r2SCAN+rVV10 run on monoclinic Cl8 Ga2 Pt1 in C2/m finished: effective mass of electrons = 6.80 m_0
r2SCAN+rVV10 run on monoclinic C10H6N2S3 in P2_1 finished: effective mass of electrons = 4.90 m_0
r2SCAN+rVV10 run on PbPtCl6 in R-3m finished: effective mass of electrons = 0.46 m_0
DFT (r2SCAN) run on cubic Al1 Fe1 Rh1 Ti1 in F-43m finished: effective mass of electrons = 0.72 m_0
r2SCAN+U run on triclinic F3 Fe4 O5 in P-1 finished: effective mass of electrons = 1.20 m_0
DFT (r2SCAN) run on tetragonal B1 F5 Na2 in I4_1/amd finished: effective mass of electrons = 0.65 m_0
DFT (r2SCAN) run on triclinic calcium thorium phosphate in P-1 finished: effective mass of electrons = 20.00 m_0
DFT (r2SCAN) run on Li3SrMnN3 in R-3 finished: effective mass of electrons = 3.00 m_0
r2SCAN+U run on triclinic Fe11 O24 Ti5 in P1 finished: effective mass of electrons = 32.00 m_0
r2SCAN+rVV10 run on orthorhombic Ba2 Pb1 Te3 in Immm finished: effective mass of electrons = 0.21 m_0
DFT (r2SCAN) run on monoclinic Na1 O2 S1 in P2/c finished: effective mass of electrons = 1.90 m_0
DFT (r2SCAN) run on triclinic As1 F6 H1 K2 in P1 finished: effective mass of electrons = 2.30 m_0
r2SCAN+rVV10 run on RbAlCl4 in Pnma finished: effective mass of electrons = 0.43 m_0
DFT (r2SCAN) run on rhombohedral Np3CmO8 in R-3m finished: effective mass of electrons = 4.60 m_0
DFT (r2SCAN) run on YGaO3 in P63/mmc finished: effective mass of electrons = 0.38 m_0
DFT (r2SCAN) run on Ca2MgMoO6 in C2/m finished: effective mass of electrons = 1.60 m_0
r2SCAN+rVV10 run on triclinic C17H17ClN2O3 in P-1 finished: effective mass of electrons = 15.00 m_0
r2SCAN+rVV10 run on triclinic Cl6 H1 U1 in P-1 finished: effective mass of electrons = 19.00 m_0
DFT (r2SCAN) run on orthorhombic Ge1 Mn4 S8 in F222 finished: effective mass of electrons = 0.88 m_0
DFT (r2SCAN) run on Bi2Cu2HfO4S2 in I4/mmm finished: effective mass of electrons = 0.30 m_0
r2SCAN+rVV10 run on CuZn2F8 in P-1 finished: effective mass of electrons = 44.00 m_0
r2SCAN+rVV10 run on monoclinic C12H12N6O2 in P2_1/c finished: effective mass of electrons = 3.10 m_0
r2SCAN+rVV10 run on tetragonal Br2 Cs2 F4 Te1 in I4/mmm finished: effective mass of electrons = 0.79 m_0
DFT (r2SCAN) run on rhombohedral Al1 S3 Y1 in R-3 finished: effective mass of electrons = 0.94 m_0
r2SCAN+rVV10 run on monoclinic C12H10MgO5S in C2/c finished: effective mass of electrons = 3.40 m_0
r2SCAN+U run on rhombohedral Cl6 Co1 Mn1 Rb2 in R-3m finished: effective mass of electrons = 25.00 m_0
DFT (r2SCAN) run on tetragonal Be1 Se2 Zn1 in P-4m2 finished: effective mass of electrons = 0.26 m_0
DFT (r2SCAN) run on orthorhombic Ni1 Se3 Sr1 U1 in Cmcm finished: effective mass of electrons = 4.80 m_0
DFT (r2SCAN) run on monoclinic copper oxychloride in C2/m finished: effective mass of electrons = 2.50 m_0
DFT (r2SCAN) run on rhombohedral Cs2 F6 Li2 Zn1 in R-3m finished: effective mass of electrons = 0.54 m_0
r2SCAN+rVV10 run on orthorhombic ordered NaBr0.8Cl0.2 in Immm finished: effective mass of electrons = 0.34 m_0
DFT (r2SCAN) run on monoclinic Cu2 Hf1 Se5 Sr2 in C2/m finished: effective mass of electrons = 0.45 m_0